Simulation summary

- CaGaGeH in P3m1, No. 156: HSE06 hybrid DFT calculated band gap 0.98 eV
- B2 YRh in Pm-3m, -1.5% uniaxial strain along [001]: PET-OMAD-S (machine-learned potential) lowest optical phonon at the zone centre (negative if imaginary) 147.8 cm⁻¹
- CaWO4 in I41/amd, No. 141: GGA-PBE lattice constant a 7.446 Å, lattice constant c 6.722 Å, density 5.132 g/cm³, mean distance to the nearest neighbour 1.889 Å; vs measured: CaWO4 (I41/a): density = 6060 kg/m³
- SnGeO4 in Cmmm, No. 65, under biaxial strain of -2% in the (001) plane: GGA-PBEsol lattice constant a 6.321 Å, lattice constant b 6.431 Å, lattice constant c 3.107 Å, density 6.715 g/cm³, mean distance to the nearest neighbour 1.912 Å, shortest distance from Sn to its first shell of neighbours 2.036 Å
- AlInGa2O6 in P-3m1, No. 164, under biaxial strain of -0.75% in the (10-10) plane: MACE-MPA-0 (machine-learned potential) energy relative to the unstrained cell 0.869 meV/atom, mean in-plane stress, positive in tension -1.699 GPa
- Co3Al2GeO8 in Imm2, No. 44, uniaxial [100] strain of -0.75%: GGA-PBEsol volume 9.5 Å³/atom
- hcp Hf in P63/mmc, No. 194, under biaxial strain of +0.75% in the (10-10) plane: GGA-PBE calculated band gap 0.00 eV; vs measured: unstrained Hf (hcp, P63/mmc): band gap = 0 eV (a metal, no gap)
- Hg6S5Se in P3m1: PET-MAD-S 1.6 (machine-learned potential) volume 26.7 Å³/atom
- GeSi5N8 in Pm, No. 6: GFN1-xTB (tight binding) mean electron mass 0.88 m_e
- InGaS2 in R3m, No. 160: PBE+D3 energy of formation -0.68 eV/atom
- PbCoF4 in I4/mcm, No. 140: PBE+U largest spin moment on one atom 2.790 μB
- Hf2ZrTiN4 in R3m, No. 160: SevenNet-0 (machine-learned potential) (remark: without LO-TO splitting) top optical phonon 533 cm-1
- MoW2 in P-3m1, No. 164, constrained to the TiW2 lattice: GGA-PBE calculated band gap 0.00 eV
- InAlN2 in Cm, No. 8: GGA-PBE (remark: without LO-TO splitting) top optical phonon 681 cm-1
- CuCr4VS8 in F-43m, No. 216: GGA-PBE (remark: not the ground state) largest spin moment on one atom 2.835 μB
- CuZn4O5 in I-4m2, No. 119: r2SCAN meta-GGA density of states within about 0.2 eV of the Fermi level 0.215 states/eV per atom, spin polarisation near the Fermi level -98.96 %, largest spin moment on one atom 0.606 μB